Simulation summary

1. CdTe (cadmium telluride) (#194): MS2 (remark: doubtful: it includes the strain energy of another functional's geometry) energy relative to wurtzite 151.1 meV/atom
2. AsFMo (#160): rVV10 average electron effective mass 0.97 mₑ
3. Hg₃S₂Se (#156): SevenNet-l3i5 (machine-learned potential) lowest optical phonon frequency at Γ (imaginary shown as negative) 15.88 cm^-1
4. GeLaLiP₂ (#47): PET-OMat-S (machine-learned potential) E_form -0.75 eV atom⁻¹
5. KNaO (#216): DFT (PBEsol) (remark: doubtful) orientationally averaged effective hole mass (harmonic average) 4.119 mₑ
6. AlFe₃Ni₃Sb (#38), +1.5% biaxial strain in the (001) plane: SevenNet-l3i5 (machine-learned potential) strain-induced change in total energy 3.258 meV/atom, mean in-plane normal stress in the tension-positive convention 2.730 GPa
7. cubic aluminum antimonide, -1.6% uniaxial strain along [110]: DFT (PBE) density 4.144 g/cm^3, mean NN distance 2.679 angstrom, shortest Sb–neighbor distance in the first coordination shell 2.679 angstrom, largest Sb–ligand distance in the first coordination shell 2.691 angstrom, mean ε_trans 0.388 % [observed: unstrained AlSb (cubic, F-43m): density 4.26 g/cm³ (298 K)]
8. AlBGaN₃ (#156), at 6 GPa: HSE06@PBE calculated direct band gap 4.787 eV
9. Ba2Al4AsP3 (P21): DFT (PBE) average electron effective mass 0.51 mₑ
10. Ba3MnGe5O14 (P321): PBE+U unit-cell parameter a 8.636 angstrom, unit cell dimension c 5.428 angstrom
11. Pb2HfTiO6 (P4mm): r2SCAN meta-GGA calculated direct band gap 2.347 eV
12. Nb2CoNi (Pmmm): PET-OMat-S (machine-learned potential) lowest optical phonon frequency at Γ (imaginary shown as negative) 75.45 cm^-1